Crystal & Space group & System & Theory & Remark & Result \\
\hline
TiNb2TaO8 & Pm & +2.4% biaxial strain in the (010) plane & GGA-PBE & doubtful & largest local spin magnetic moment μ_spin 0.095 μ_B; E_strained − E_unstrained 12.26 meV/atom \\
NaCu₃HfSe₄ (sodium copper hafnium selenide) & P4̄3m, cubic & - & revPBE & - & calculated lowest direct bandgap 1.669 eV \\
L21 AlRu₂Ti & - & - & r²SCAN & - & stiffness matrix element C44 100.2 GPa; Poisson's ratio from the Hill-averaged bulk and shear moduli 0.307; polycrystalline longitudinal elastic wave velocity v_l 6.629 km s⁻¹; aggregate shear-wave velocity V_S 3.499 km s⁻¹; elastic-constant Debye temperature T_D 484.3 K \\
Mg₆S₃SeTe₂ & P3m1, trigonal & - & HSEsol & - & calculated band gap E_g 2.27 eV \\
Hf3ZrO8 & P-42m & -1% biaxial strain in the (001) plane & PET-MAD-S 1.6 (machine-learned potential) & - & E_strained − E_unstrained 4.220 meV/atom; mean in-plane stress σ_∥ (positive = tensile) -6.150 GPa \\
MnPBr & Pca21 & spins ferromagnetic & AM05 & - & density of states within about 0.4 eV of the Fermi energy 0.805 states/eV per atom; spin polarization near E_F -77.45 %; largest local spin magnetic moment μ_spin 1.132 μ_B \\
K₂Na₃Cl₅ (potassium sodium chloride) & I4/mmm, tetragonal & - & HSE & - & calculated lowest direct bandgap 6.314 eV \\
MoO₆Te & P4/mmm, tetragonal & pressure: 4.5 GPa & rev-vdW-DF2 & - & atomic volume 13.9 Å³ per atom \\